First-principles data

HSE06 gives Pd3Nb2O8 (#2) a calculated bandgap energy of 2.14 eV.
HISS gives La4Rh4AgAu (#12) a density of states N(E) averaged over approximately EF ± 0.4 eV of 0.428 states/eV per atom and an excess enthalpy over a mechanical mixture of Cmmm La2Rh2Au and Cmmm La2Rh2Ag of 1.485 meV atom⁻¹.
r²SCAN predicts that Al2TeSe4 (#87) has a hole conductivity effective mass (directional harmonic mean) of 0.951 m_e.
PBEsol predicts that MoNi2Al (#123) has a formation enthalpy of -0.33 eV atom⁻¹.